Computed values

According to r²SCAN+rVV10 on r²SCAN geometries, the recoil ejection of F from the surface of Si(111), with one F on each top Si atom (kick along the outward normal to the F atom, which has 1 F-Si bond to the surface and is outermost, 1.15 nm² cell at 0 K) (remark: the same calculation in r2SCAN missed its lab check on differences between elements' cohesive energies) has an energy cost of removing a neutral fluorine atom with all atomic positions fixed of 5.77 eV.

At the r²SCAN molecular dynamics level, the oxygen recoil atom in HfO2 (monoclinic baddeleyite, a < b < c, β = 99°, PKA site CN = 4 (Hf), N = 192 atoms, T = 0 K, recoil angle ≈ 3° to [010] and 48° to a bonded neighbor's direction, O atom 2.7 Å ahead at impact parameter 0.4 Å) (remark: may be off, as a trajectory didn't conserve energy well) shows a peak kinetic energy of any non-PKA atom (24.8 eV recoil) of 5.4 eV.